DFT results

We ran r2SCAN+D4 on TiSbI3Cl4 (space group P6_3mc) and found that its magnetization M is 0.0 μB/atom.
We ran r2SCAN+D4 on (Se3S3)(Cl2)3 (space group R3) and found that its V/N is 31 Å^3/atom.